Computed values

| compound | case | theory | remark | result |
|---|---|---|---|---|
| gaseous Zn(acac)2(C2H4) | acac: acetylacetonato | PBE0-D3(BJ) | - | d(Zn-O), centre to ligand 1.935 Å; d(Zn-C), centre to ligand 3.638 Å; q_IAO of the central Zn 1.53 e; Q_Bader of the central Zn 1.39 e |
| the second transition state in the aqueous cleavage of the Zn-O bond of Zn(OH)(H2O)2-OSn(OH)3 (a cluster model of an oxide of In, Ga, Zn or Sn, such as IGZO or ITO) by oxalic acid | 3 further explicit waters, etchant at 1 mol/L, a path on which the metal first binds the new group; at this point: Zn-O forms | B3LYP-D4/C-PCM | the vibrations don't confirm a saddle | Zn–O distance to the leaving group 1.991 Å; absolute value of the imaginary frequency 29 cm^-1; forming Zn–O bond distance 3.051 Å; ∠(incoming group···central atom–leaving group) 59 degrees |
| gaseous [Zn(acac)2]2 | acac: acetylacetonato | PBE0-D3(BJ) | - | d(Zn-O), centre to ligand 1.941 Å; q_IAO of the central Zn 1.53 e; Q_Bader of the central Zn 1.39 e; distance between the two central atoms 3.609 Å |
| first transition state in the aqueous cleavage of the Zn-O bond of Zn(OH)(H2O)2-OIn(OH)2(H2O) (a cluster model of an oxide of In, Ga, Zn or Sn, such as IGZO or ITO) by HF with H3O⁺ | 3 further explicit waters, etchant at 1 mol/L, its parts already together, a path on which the metal first binds the new group; at this point: Zn-F forms | B3LYP-D4/C-PCM | - | Zn–O distance to the leaving group 1.957 Å; absolute value of the imaginary frequency 105 cm^-1; forming Zn–F bond distance 2.607 Å; ∠(incoming group···central atom–leaving group) 86 degrees |